crystal, space group, system, method, remark, result
Ti-Zn-Ga compound Ti5ZnGa2, "I4/mmm, no. 139", "(100) facet, 9.9 Å thick layer", LDA, -, work function 3.68 eV
NiAs-type titanium monoselenide, "P63/mmc, no. 194", -, PBEsol, -, density of states within about 0.4 eV of the Fermi level 0.608 states/eV per atom
BaRhB, P4/nmm, "(101) surface, 10.8 Å film", HSE06, -, work function 3.13 eV
indium aluminum antimonide In3Al2Sb5, "I-4m2, no. 119", "(100) facet, 6.8 Å thick layer", r2SCAN+D3(BJ), -, ionization energy 4.81 eV
barium strontium gold oxide BaSr4Au2O8, "I4/mmm, no. 139", -, SevenNet-l3i5+D3(BJ) (machine-learned potential), -, shear modulus (Hill average) 33.09 GPa; Young's modulus (Hill average) 88.09 GPa; elastic constant C11 141.8 GPa; elastic constant C12 105.2 GPa; elastic constant C13 33.07 GPa; elastic constant C33 161.4 GPa
BaTiO3 (barium titanate), "C2/m, no. 12", "(001) facet, 18.1 Å thick layer", r2SCAN, -, surface energy 0.75 J/m2
cobalt tantalum niobium selenide CoTaNbSe6, "Cm, no. 8", -, rev-vdW-DF2, -, volume 21.4 Å³/atom
Ca2Cu2PAs, "P-6m2, no. 187", "(11-20) facet, 4.1 Å thick layer", HSE06, doubtful: it includes the strain energy of another functional's geometry, surface energy 0.99 J/m2